Computed values

We ran r2SCAN+D3(BJ) on CH₂As₄ (#1) and found that its hole effective mass (harmonic mean over directions) is 0.923 m_0.